First-principles data

Compound; Symmetry; System; Method; Remark; Result
PbHg2MgTe4; R3m; -; LAK; -; directionally averaged hole effective mass (harmonic mean) 0.187 m_e
C7H3F2P; P2_1/m; -; r2SCAN+D3(BJ); -; cell volume per atom 13.0 A^3/atom
Cs2KRhF6; Fm-3m; -; r²SCAN; -; ΔHf -2.68 eV per atom
Y5P; R-3m; -; r2SCAN+D3(BJ)-ATM; -; ΔHf -0.54 eV per atom
TaMnGa; I4mm; -; MACE-MPA-0 (machine-learned potential); doubtful: it relaxed to a cell whose proportions differ from the given one's by over 8%; cell volume per atom 14.4 A^3/atom
AlB5N3As3; Amm2; -; LDA; -; average DOS within approximately ±0.4 eV of the Fermi level 0.217 states/eV per atom
CoRu2Pd; P4/mmm; -; GGA-PBEsol; -; ΔHf 0.21 eV per atom
AgNCO; Pm; -; GW (G0W0 from HSE06); -; "energy at which optical absorption first reaches 10 per micrometre 4.266 eV; reflectivity R(λ = 589 nm) 13.47 %; refractive index at 589 nm 2.159; imaginary part of the refractive index at 589 nm 0.000; refractive index at 193 nm 2.287; imaginary part of the refractive index at 193 nm 1.287"
MgCd2Hg2S5; R3m; at 4 GPa; GGA-PBEsol; -; directionally averaged hole effective mass (harmonic mean) 0.208 m_e
V2MoSe8; Cmm2; -; r²SCAN; -; ΔHf -0.31 eV per atom
AuAlSe2; R-3m; -; GGA-PBEsol; -; B0 68 GPa
Nb3Mo13; Amm2; biaxially strained by -1.6% in the (001) plane; r²SCAN; -; "unit-cell parameter a 8.820 Å; lattice parameter b 6.256 Å; cell length c 9.144 Å; ρ_calc 10.04 g/cm^3; mean nearest-neighbour distance 2.694 Å; distance from niobium to the closest atom in its first coordination shell 2.706 Å"